First-principles data

Calculations on orthorhombic Ca3PdO4 (Immm) with r2SCAN+rVV10 yield a κ_lat along the lowest-conductivity axis (T = 300 K, r2SCAN+rVV10) of 4.51 W/mK, a r2SCAN BTE coherent share of κ_lat at 300 K of 8 %, a mean phonon Γ/ω (r2SCAN+vdW, 300 K) of 3.0 %, a maximum-to-minimum directional phonon thermal conductivity ratio at 300 K from vdW-corrected r²SCAN of 1.4, a phonon mean free path at 50% cumulative lattice thermal conductivity at 300 K (BTE, r2SCAN) of 7.0 nm and a mean κ_lat at 300 K with no phonon–isotope scattering (r2SCAN phonon BTE) of 5.48 W/mK.